First-principles data

According to r2SCAN+rVV10, ZrCp(NMe2)3 adsorbed on Si0.5Ge0.5(100)-(2×1), with one H on each dimer atom (0.82 intact molecules per nm²) (remark: one random arrangement of the alloy) has a net charge of the adsorbed species by Bader partitioning of 0.01 e and a vacuum level shift ΔE_vac due to adsorption of -0.25 eV.

At the rev-vdW-DF2 level, CH2C(C)CHC adsorbed on Ru(0001) precovered with 9.8 O per nm² (1.02 nm² cell) (remark: the layer rearranges into a higher form than its reference, and a lower one may exist) shows a net charge of the adsorbed species by Bader analysis of -0.67 e, a work function shift upon adsorption of -0.78 eV and a wavenumber of the stiffest harmonic adsorbate mode of 3154 cm⁻¹.

At the rev-vdW-DF2 level, adsorbed CCHCHCC on Al-terminated RuAl(100) shows a net charge of the adsorbed species by Bader analysis of -3.92 e, an adsorbate-induced work function change, one adsorbate per 1.07 nm² of 0.50 eV and a wavenumber of the stiffest harmonic adsorbate mode of 3028 cm⁻¹.

At the r2SCAN+rVV10 level, atomic Cl adsorbed on θ-TaN(0001), with a full layer of NH in the places of the next N (1.12/nm² coverage) (remark: an idealized termination) shows a net charge of the adsorbed species by Bader partitioning of -0.76 e, a Δφ upon adsorption of 2.42 eV and a magnitude of the net Hirshfeld spin moment on the adsorbate of 0.02 μB.

At the r2SCAN+rVV10 level, iPrOH adsorbed on bare TiN(111), ending in Ti (1.08 intact molecules per nm²) (remark: the slab's magnetism is unchecked; the slab's magnetism is probably much exaggerated; at best metastable, as a reacted form is lower in r2SCAN+rVV10) shows a net charge of the adsorbed species by Bader partitioning of -0.18 e, a Δφ upon adsorption of -1.17 eV and a magnitude of the net Hirshfeld spin moment on the adsorbate of 0.13 μB.

At the r2SCAN+rVV10 level, RuCp2 adsorbed on amorphous HfO2 with 6.7 OH per nm² (coverage 0.84 per nm², intact) (remark: one small patch, and a learned potential made the glass) shows a net charge of the adsorbed species by Bader partitioning of 0.02 e and a vacuum level shift ΔE_vac due to adsorption of -0.09 eV.

At the r2SCAN+rVV10 level, ZrCp(NMe2)3 adsorbed on bare C54-TiSi2(001) (0.64 intact molecules per nm²) (remark: the thin slab distorts; the surface is metastable, as it has a lower form; at best metastable, as a reacted form is lower in r2SCAN+rVV10) shows a net charge of the adsorbed species by Bader partitioning of -0.39 e and a Δφ upon adsorption of -0.84 eV.

According to r2SCAN+rVV10, SF6 at the β-Si3N4(0001) surface with F and NH densities of 6.0 and 6.0 per nm² (0.67 intact molecules per nm²) has a net charge of the adsorbed species by Bader partitioning of -0.01 e and a vacuum level shift ΔE_vac due to adsorption of -0.10 eV.

According to r2SCAN+rVV10, BuNH2 adsorbed on amorphous SiO2 with 4.1 OH per nm² (0.69 intact molecules per nm²) (remark: one small patch, and a learned potential made the glass; the surface is metastable, as it has a lower form) has a net charge of the adsorbed species by Bader partitioning of 0.14 e and a vacuum level shift ΔE_vac due to adsorption of -0.08 eV.

At the r2SCAN+rVV10 level, AlMe3 adsorbed on bare β-Ga2O3(010) (0.73 intact molecules per nm²) (remark: partly dissociated, with a bond stretched by over 18%; the surface is metastable, as it has a lower form; at best metastable, as a reacted form is lower in r2SCAN+rVV10) shows a net charge of the adsorbed species by Bader partitioning of 0.41 e and a vacuum level shift ΔE_vac due to adsorption of -0.26 eV.

According to r2SCAN+rVV10, HfCl4 adsorbate on a clean ZrN(100) substrate (0.73 intact molecules per nm²) has a net charge of the adsorbed species by Bader partitioning of -0.89 e and a Δφ upon adsorption of 0.86 eV.

According to rev-vdW-DF2, adsorbed CH2NCH on Ir(111) has a net charge of the adsorbed species by Bader analysis of -0.19 e, an adsorbate-induced work function change, one adsorbate per 1.03 nm² of -1.00 eV and a wavenumber of the stiffest harmonic adsorbate mode of 3144 cm⁻¹.

At the rev-vdW-DF2 level, adsorbed Al(C2H5)F on Al/Co-terminated CoAl(110) shows a net charge of the adsorbed species by Bader analysis of 0.24 e, an adsorbate-induced work function change, one adsorbate per 0.91 nm² of -0.11 eV and a wavenumber of the stiffest harmonic adsorbate mode of 2973 cm⁻¹.

At the r2SCAN+rVV10 level, pyridine adsorbed on a free monolayer of WSe2 (0.66 intact molecules per nm²) shows a net charge of the adsorbed species by Bader partitioning of 0.00 e and a vacuum level shift ΔE_vac due to adsorption of -0.12 eV.

At the r2SCAN+rVV10 level, COS adsorbed on hydroxylated m-ZrO2(-111), 4.5 bridging OH nm⁻² (0.75 intact molecules per nm²) (remark: a bond of the surface opens) shows a net charge of the adsorbed species by Bader partitioning of -0.16 e and a vacuum level shift ΔE_vac due to adsorption of 0.50 eV.

According to rev-vdW-DF2, CHOH adsorbed on Rh(211) (remark: some starts fell apart, so it may be short-lived) has a net charge of the adsorbed species by Bader analysis of -0.07 e, an adsorbate-induced work function change, one adsorbate per 1.07 nm² of 0.02 eV and a wavenumber of the stiffest harmonic adsorbate mode of 3261 cm⁻¹.

At the rev-vdW-DF2 level, the cyclo[SiSiSi] surface species on molybdenum (321) (remark: an adsorbate's atoms are at most weakly bonded to each other) shows a net charge of the adsorbed species by Bader analysis of -0.73 e, an adsorbate-induced work function change, one adsorbate per 1.11 nm² of 0.25 eV and a wavenumber of the stiffest harmonic adsorbate mode of 427 cm⁻¹.

At the rev-vdW-DF2 level, adsorbed SiIN(CH3)2 on Si-terminated TaSi2(10-12) shows a net charge of the adsorbed species by Bader analysis of -0.68 e, an adsorbate-induced work function change, one adsorbate per 1.53 nm² of -0.38 eV and a wavenumber of the stiffest harmonic adsorbate mode of 3034 cm⁻¹.

At the r2SCAN+rVV10 level, NH2 adsorbed on bare Ta(110) (coverage 0.81 per nm², intact) shows a net charge of the adsorbed species by Bader partitioning of -0.66 e, a Δφ upon adsorption of -0.38 eV and a magnitude of the net Hirshfeld spin moment on the adsorbate of 0.00 μB.

At the r2SCAN+rVV10 level, AlCl3 on an otherwise clean Pt(111) surface (0.94 intact molecules per nm²) shows a net charge of the adsorbed species by Bader partitioning of 0.34 e and a Δφ upon adsorption of 0.25 eV.

At the r2SCAN+rVV10 level, HF adsorbed at the hydroxylated (111) facet of bixbyite-structured Y2O3 bearing 3.1 bridging OH groups per nm² (0.52 intact molecules per nm²) (remark: at best metastable, as a reacted form is lower in r2SCAN+rVV10; a bond of the surface opens) shows a net charge of the adsorbed species by Bader partitioning of -0.09 e and a vacuum level shift ΔE_vac due to adsorption of 0.44 eV.

According to r2SCAN+rVV10, AlCl3 adsorption on clean P6_3mc ZnO(10-10) (0.75 intact molecules per nm²) has a net charge of the adsorbed species by Bader partitioning of 0.27 e and a vacuum level shift ΔE_vac due to adsorption of 0.40 eV.

According to rev-vdW-DF2, Ti(CH3CH(CH2)CH3)Cl3/Al3Ti(110) (Al-terminated) has a net charge of the adsorbed species by Bader analysis of -1.78 e, an adsorbate-induced work function change, one adsorbate per 1.4 nm² of 0.04 eV and a wavenumber of the stiffest harmonic adsorbate mode of 2999 cm⁻¹.

According to r2SCAN+rVV10, tBuCOOH adsorbed on amorphous Si2N2O with 1.7 NH2, 3.4 OH and 3.4 NH per nm² (0.85 intact molecules per nm²) (remark: one small patch, and a learned potential made the glass; the surface is metastable, as it has a lower form) has a net charge of the adsorbed species by Bader partitioning of -0.05 e and a vacuum level shift ΔE_vac due to adsorption of -0.15 eV.

At the rev-vdW-DF2 level, Sc(Me-amd)Cp adsorbed on Al/Sc-terminated Al3Sc(111) (Me-amd: N,N'-dimethylacetamidinate) shows a net charge of the adsorbed species by Bader analysis of 0.27 e, an adsorbate-induced work function change, one adsorbate per 2.03 nm² of -0.63 eV and a wavenumber of the stiffest harmonic adsorbate mode of 3141 cm⁻¹.

According to rev-vdW-DF2, adsorbed SiCH3 on Co/Si-terminated CoSi2(110) has a net charge of the adsorbed species by Bader analysis of 0.21 e, an adsorbate-induced work function change, one adsorbate per 1.21 nm² of -0.41 eV and a wavenumber of the stiffest harmonic adsorbate mode of 3026 cm⁻¹.

At the r2SCAN+rVV10 level, TiI4 on bare alpha-Al2O3(0001) (0.73 intact molecules per nm²) (remark: partly dissociated, with a bond stretched by over 18%; at best metastable, as a reacted form is lower in r2SCAN+rVV10) shows a net charge of the adsorbed species by Bader partitioning of -0.35 e and a vacuum level shift ΔE_vac due to adsorption of 0.49 eV.

According to rev-vdW-DF2, adsorbed CH3C(CH)CH on Al/Ir-terminated IrAl(110) has a net charge of the adsorbed species by Bader analysis of -0.35 e, an adsorbate-induced work function change, one adsorbate per 1.02 nm² of -0.54 eV and a wavenumber of the stiffest harmonic adsorbate mode of 3018 cm⁻¹.

According to r2SCAN+rVV10, HF/fluorinated rutile-SnO2(110) (F_t 4.7 nm⁻², F_br 4.7 nm⁻²) (0.78 intact molecules per nm²) has a net charge of the adsorbed species by Bader partitioning of -0.01 e and a vacuum level shift ΔE_vac due to adsorption of 0.01 eV.

According to r2SCAN+rVV10, PH3 adsorbed on bare bixbyite-structured In2O3(111) (0.56 intact molecules per nm²) (remark: electrons probably enter the slab's conduction band, so it's sensitive to the cell and method; a lower structure may have been missed; a bond of the surface opens) has a net charge of the adsorbed species by Bader partitioning of 1.53 e and a vacuum level shift ΔE_vac due to adsorption of -1.20 eV.

At the rev-vdW-DF2 level, CH2C adsorbed on Ni(111) shows a net charge of the adsorbed species by Bader analysis of -0.41 e, an adsorbate-induced work function change, one adsorbate per 0.85 nm² of -0.34 eV and a wavenumber of the stiffest harmonic adsorbate mode of 3072 cm⁻¹.

At the rev-vdW-DF2 level, adsorbed SiF on Si-terminated NiSi2(111) shows a net charge of the adsorbed species by Bader analysis of -0.01 e, an adsorbate-induced work function change, one adsorbate per 1.15 nm² of 0.21 eV and a wavenumber of the stiffest harmonic adsorbate mode of 792 cm⁻¹.